According to B3LYP-D4/C-PCM with 12 explicit outer waters, aqueous [Ru(C6H4O2)3]³⁻ (octahedral, doublet, ligand bound by 6 phenolic O; ligand, in any protonation state: catecholate) has a ⟨r(Ru–O_phenolic)⟩ of 2.061 Å, a number of solute–outer water hydrogen bonds with the solute as donor of 0.00 and a nHB accepted from outer-shell waters of 11.

According to binary-encounter-Bethe (BEB) theory on G0W0 levels//ωB97X-D3(BJ), gaseous Te(tBu)2 (name: bis(tert-butyl)tellurium) (remark: not checked against measurements) has an electron collisional ionisation rate coefficient in a Maxwellian plasma with kT_e = 2 eV of 1.7e-15 m³/s, an electron collisional ionisation rate coefficient in a Maxwellian plasma with kT_e = 3 eV of 9.7e-15 m³/s, an electron collisional ionisation rate coefficient in a Maxwellian plasma with kT_e = 5 eV of 5.1e-14 m³/s and an electron collisional ionisation rate coefficient in a Maxwellian plasma with kT_e = 10 eV of 2.3e-13 m³/s.

At the PBEsol level, antipolar orthorhombic Pbca Hf0.5Zr0.5O2 with cation fractions of 12.5% scandium and 6.25% tungsten (zero pressure, one Hf13Zr13Sc4W2O64 SQS) (remark: not checked against measurements) shows a relative energy (polar Pca2_1 phase = 0) of -7.0 meV per formula unit.

According to HSE06 on r2SCAN geometries, a Ga atom (bonded to 4 O; to 5 O without the defect; 2.46 Å from the defect) at interstitial H (charge -1; as a hydroxyl; nearest metals Ga at 2.4 Å, Ga at 2.5 Å, In at 2.6 Å, In at 2.9 Å and Ga at 3.3 Å) in a-In–Ga–Zn–O with cation ratio In:Ga:Zn = 3:2:1 (remark: such values missed their lab check; a learned potential made the glass; metals trap two of the electrons, and in HSE06 such forms are almost never as stable as charge +1) has a ⁷¹Ga quadrupolar coupling constant C_Q of 25.3 MHz.

At the DD-PBE0 level, H interstitial in amorphous In-Ga-Zn-O (In:Ga:Zn = 3:1:1) (N = 168 atoms, sample 2, EF − E_CBM = 0, with respect to ½H2) (remark: a learned potential made the glass; not checked against measurements) shows an E_form at the most stable site (q = -1, hydride only for q = -1) of 0.47 eV.

At the rev-vdW-DF2//r2SCAN+rVV10 level, the reaction Ti(NH3)* + 4 F* → Ti vacancy + TiF4(NH3)(g) at a top Ti atom (originally bonded to 4 O and 2 F) on anatase TiO2(101) fluorinated to 10.3 F per nm² (A = 1.16 nm² per surface cell) (remark: not checked against measurements) shows an energy change on desorption of the etch product of 2.77 eV.

According to HSE06, near-interface In_Al in an a-Al2O3/a-InGa3Zn2O8 stack (within a-InGa3Zn2O8, 0.0 Å beyond interface 2, first shell of 4 O) (remark: one site in one model; a metastable level; this method missed its lab check; includes rebonding) has an E − EV of amorphous InGa3Zn2O8 for the vertical +1 → 0 transition of 2.87 eV, an E_relax after vertical transition (+1 → 0) of 1.82 eV and a mass-weighted displacement ΔQ between charge states +1 and 0 of 4.6 amu^½ Å.

At the transition-state theory on PBEsol level, a single Co adatom at a close-packed step on the V(110) surface (remark: the same calculation in r2SCAN+rVV10 missed its lab check on barriers; the adatom is metastable, as it's lower once it enters or rearranges the surface; functionals disagree on its spin; the prefactor is assumed, and may be tenfold off) shows a single-path rate of adatom descent at the step via atomic exchange at 25 °C of 3e+08 s⁻¹, a single-path rate of adatom descent at the step via atomic exchange at 100 °C of 1.8e+09 s⁻¹, a single-path rate of adatom descent at the step via atomic exchange at 250 °C of 1.4e+10 s⁻¹ and a single-path rate of adatom descent at the step via atomic exchange at 400 °C of 4.3e+10 s⁻¹.

According to HSE06 on r2SCAN geometries, an O atom (bonded to 2 In and 1 Zn; 3.99 Å from the defect) at an O vacancy holding one H (charge -1; as H on metal; the missing O was bonded to 4 In; nearest metals In at 1.7 Å, In at 1.9 Å, In at 2.6 Å, In at 2.6 Å and In at 4.0 Å) in a-In–Ga–Zn–O with cation ratio In:Ga:Zn = 10:1:1 (remark: such values missed their lab check; a learned potential made the glass; it may ionize in a larger cell; metals trap two of the electrons, and in HSE06 such forms are almost never as stable as charge +1) has a ¹⁷O C_Q of 3.17 MHz.

According to rev-vdW-DF2, the band of the N-H stretch of hydrogen-bonded NH bonded to two Si (one mode per cell) at the reacting site after the step N-H* + HfI4 → N-HfI3* + HI on β-Si3N4(0001) with surface densities of 6.0 nm⁻² for NH2 and 6.0 nm⁻² for NH (A_cell = 1.5 nm²) (remark: the product may have lower forms) has an avg. bond length (stretching bonds) of 1.047 Å.

At the HSE06 level, Mg on Hf's site next to Sc on Hf's site in HfO2 (Pca21) (in its lowest form at each charge) (remark: not checked against measurements) shows a lowest principal elastic dipole moment at charge -1 and EF = Ev (positive sign: defect expands the lattice) of -5.5 eV, a P2 (principal elastic dipole components ordered P1 ≤ P2 ≤ P3, positive = expansive), q = -1, EF = E_VBM of 6.0 eV and a largest principal elastic dipole component, q = -1, Fermi level referenced to and set at the VBM (positive sign for lattice dilation) of 10.3 eV.

According to PBEsol on rescaled r2SCAN geometries, the pair formed by an off-center O_Ni substitutional defect and an interstitial H atom in cubic AlNi (Pm-3m, No. 221) (CsCl-type, 108 sites, 2.43 Å separation, no host atom shared as a neighbour, H surrounded by 1 Ni, O by 4 Al and 1 Ni) (remark: not checked against measurements; the lone H has another site of nearly the same energy; may include binding to the vacancy beside O) has a pair binding energy (positive when binding is favorable) of 0.358 eV.

At the r2SCAN on HSE06 geometries level, a pair made of a Sc substitutional on Al and a missing N atom in wurtzite AlN (P63mc, No. 186) (charge +2, spin 1/2, about Cs symmetry, nucleus: N with 4 Al at 1.82 to 1.91 Å, 4.71 Å from the atom with the most spin, mean of 2 alike) (remark: in a test radical the isotropic part was over 25% off the all-electron value) shows an a_iso(¹⁴N) of 4.65 MHz and a dipolar hyperfine coupling T of ¹⁴N (A∥ = A_iso + 2T) of 1.44 MHz.

According to rev-vdW-DF2, a bilayer of ZrSSe (Se-Zr-S from the bottom) on ZrSSe (S-Zr-Se from the bottom) in AbC BcA stacking (sites lettered from the bottom, anions in capitals) (remark: not checked against measurements) has an interlayer shear mode of rigid layers of 11.1 1/cm and a rigid-layer breathing mode frequency of 34.2 1/cm.

According to PBEsol on HSE06 geometries, a Tc substitutional on Zr in m-O2Zr (charge 0, spin 3/2, about C1 symmetry, nucleus: Zr with 7 O at 2.06 to 2.29 Å, 3.36 Å from the atom with the most spin) has a Voronoi spin population of the atom of 0.013 electrons.

According to PBEsol on HSE06 geometries, a pair made of a N substitutional on O and interstitial Na in α-quartz O2Si (charge +1, spin 1/2, about C1 symmetry, nucleus: O with 2 Si at 1.60 to 1.62 Å, 2.68 Å from the atom with the most spin) has an isotropic ¹⁷O HFCC of -0.07 MHz, a ¹⁷O anisotropic hfi parameter (A∥ − a)/2 of -9.63 MHz, a ¹⁷O quadrupole coupling constant of -4.66 MHz and a Voronoi spin population of the atom of 0.055 electrons.

At the HISS level, a Si dangling bond (backed by one Ge, one O and one Si) near the interface of HfO2/SiO2 on Si0.75Ge0.25(001) strained to Si (0.6 Å into the Si0.75Ge0.25 from interface 1, the upper (001) face of Si0.75Ge0.25 against SiO2, total charge 0, reaction: Si-H + H2S → Si-SH + H2) (remark: one path at one site in one model; the molecule starts bonded to another atom; an end point may not be fully relaxed; the reactants have a lower arrangement; not checked against measurements) shows an E(initial) w.r.t. isolated passivated site (q = 0) + gas-phase H2S of -0.84 eV.

According to r2SCAN, an O atom (bonded to 3 Ga and 1 Zn at 1.94 to 2.09 Å) in amorphous Ga-Zn-O with Ga:Zn = 2:1 (pristine, quenched model 6) (remark: such values missed their lab check; a learned potential made the glass; the sign means little, as η is near 1) has a ¹⁷O C_Q of 2.89 MHz and an asymmetry ηQ of the quadrupole coupling tensor of 1.

According to rev-vdW-DF2 with HSE06 band edges, a Bi substitutional on Li in ferroelectric LiO3Ta (μi = μi(pure element) for every species) (remark: not checked against measurements) has an energy of defect formation with the Fermi level at the gap centre of 2.93 eV and a defect charge state q (EF at midgap) of 2 e.

At the r2SCAN level, oxygen on the silicon site at the undissociated 60° dislocation in cubic Si (Fd-3m, No. 227) (Burgers vector 1/2⟨110⟩, line along ⟨110⟩, glide plane (111), core structure: glide set, with a 5/7 ring and its core atoms paired along the line, one defect per 15.4 Å of line) (remark: not checked against measurements) shows an ε(0/-1) − E_VBM in the bulk of 0.55 eV.

At the HSE06 level, interstitial H near the a-La2O3/a-HfO2 interface (site in a-La2O3 at 6.3 Å from interface no. 2, bound to 1 O in the +1 state and to 4 La in the -1 state) (remark: one site in one model; a metastable level; the H stays a proton, with its electrons on the stack's own atoms; its depth differs with its charge; this method missed its lab check) shows an ε(0/-1) − E_VBM, a-La2O3 of 2.24 eV, a thermodynamic transition level (0/-1), energy below the conduction band minimum of amorphous La2O3 of 2.49 eV, an ε(0/-1) − E_VBM, a-HfO2 of 2.94 eV and a thermodynamic transition level (0/-1), energy below the conduction band minimum of amorphous HfO2 of 2.61 eV.

According to RPBE, the W vacancy on the Si/W-terminated (110) surface of C11b WSi2 (ideal bulk-truncated surface) (remark: the same calculation in r2SCAN missed its lab check on pure metals' adatoms; its lowest form is Si vacancy plus Si on W's site; this ideal face wouldn't be stable in equilibrium) has a migration barrier along [-110] of 1.81 eV.

At the r2SCAN+rVV10//rev-vdW-DF2 level, adsorbed CH3OH on Ru(0001) bearing 0.6 preadsorbed 4-isopropyltoluene (p-cymene) molecules per nm² (1.59 nm² cell, cymene: p-cymene) (remark: the same calculation in rev-vdW-DF2 missed its lab check on clean surfaces; the clean surface's cell may differ in width) shows a change in adsorption energy relative to the clean surface (positive = weaker binding) of 0.08 eV.

According to r2SCAN+rVV10, a single Co adatom on Au(111) under 1.5% of biaxial tension has a shortest distance to an Au atom at the most stable adsorption site of 2.49 Å, a vertical distance above the outermost atom of the clean surface, at the minimum-energy site of 1.68 Å, a QTAIM (Bader) charge at the minimum-energy site of 0.50 e, a magnitude of the adatom's Hirshfeld magnetic moment (spin only) at the lowest-energy site of 2.17 μB and an E_hcp − E_fcc of 0.031 eV.